- double perovskite IrNaO6Pr2: DFT-r2SCAN rms displacement of Na along the a axis at 298 K 0.090 Å, rms displacement of Na along the b axis at 298 K 0.085 Å, rms vibrational amplitude of sodium in the c direction at 298 K 0.082 Å, rms displacement of Pr along the a axis at 298 K 0.083 Å, rms displacement of Pr along the b axis at 298 K 0.071 Å, rms vibrational amplitude of praseodymium in the c direction at 298 K 0.079 Å
- Fd-3m Ge(100) on I-42d MgGeP2(001): r2SCAN+rVV10 work of separation (WoS) 1.32 J/m2, interface dipole 0.02 eV
- Ca3FeO6Rh [#167]: r2SCAN + SOC μ_orb of Fe (spins ∥ [0.06 0.03 1]) 0.018 μB, orbital magnetic moment of iron with spins along the b axis 0.013 μB
- AuFO [#148], F-on-O antisite (FO): r2SCAN with HSE06 band edges trap depth Ec − Et (0/-) 0.32 eV